DFT results

monoclinic tin zirconium fluoride (Sn2ZrF8) (C2/m), biaxial ε∥ = +2.4%, (001) plane by rVV10 (remark: without LO-TO splitting) -> top zone-centre optical mode 554 cm^-1
tetragonal intermetallic TiRh4 (I4/mmm), same cell size and shape as CrRh4 by DFT-HSE06 (remark: without LO-TO splitting) -> top zone-centre optical mode 270 cm^-1
cubic ordered MgTe0.25Se0.75 (Pm-3m) by DFT-HSE06 (remark: without LO-TO splitting) -> top zone-centre optical mode 271 cm^-1
rhombohedral CdAl4As4S (R3m), biaxial ε∥ = -0.75%, (0001) plane by DFT-PBEsol (remark: without LO-TO splitting) -> top zone-centre optical mode 449 cm^-1
tetragonal BaZn4GeSi2 (P4/mmm) by DFT-PBEsol (remark: without LO-TO splitting) -> top zone-centre optical mode 356 cm^-1
cubic ordered Ge0.5Si2.5N4 (F-43m), -1.6% axial strain in the [111] direction by DFT-PBEsol (remark: without LO-TO splitting) -> top zone-centre optical mode 978 cm^-1
CaCoF6 (R-3m) by DFT-r2SCAN (remark: without LO-TO splitting) -> top zone-centre optical mode 598 cm^-1
FrRbK2OBr2 (I4mm), on the lattice of FrRbK2OI2 by DFT-PBEsol (remark: without LO-TO splitting) -> top zone-centre optical mode 276 cm^-1